{"compound": "orthorhombic AlSb3O6", "space_group": "Cmc21", "method": "hybrid DFT (HSE06)", "minimum direct CB1–CB2 splitting near the CBM (HSE06, up to 5 eV) [eV]": 0.17}
{"compound": "orthorhombic scandium nickel phosphide ScNi4P3", "space_group": "Amm2", "system": "(001) face", "method": "the study of adsorption in HSE06 (starting from r²SCAN's structures)", "HSE06 adsorption energy of H [eV]": -0.669, "HSE06 adsorption energy of CO [eV]": -1.29, "HSE06 adsorption energy difference E_ads(H) − E_ads(CO) [eV]": 0.62}